| crystal | space group | case | theory | remark | top optical phonon [cm⁻¹] |
|---|---|---|---|---|---|
| orthorhombic HfTiO4 | Pmc2_1 | - | r2SCAN | without LO-TO splitting | 986 |
| orthorhombic VRuNiAu | Pmmm | - | PBEsol | without LO-TO splitting | 243 |
| rock-salt TiC | Fm-3m | +2% uniaxial strain along [111] | r2SCAN | without LO-TO splitting | 515 |
| cubic WV | Pm-3m | - | r2SCAN | without LO-TO splitting | 285 |
| triclinic Mg4Zn3HgAs4 | P1 | - | MACE-MPA-0 (machine-learned potential) | doubtful: it relaxed to a cell whose proportions differ from the given one's by over 8%; without LO-TO splitting | 235 |
| orthorhombic Ba2Au4ZnGaIn2 | C222 | - | r2SCAN | without LO-TO splitting | 152 |
| W3TiRh2 | Fmm2 | - | PBEsol | without LO-TO splitting | 356 |
| triclinic InPS2Se2 | P1 | - | PET-OMAD-S (machine-learned potential) | without LO-TO splitting | 520 |